PdPt7Ge2 in No. 8 by DFT-r2SCAN => average distance between Pd and its 2 nearest neighbours 2.490 Å, average distance between Pt and its 2 nearest neighbours 2.507 Å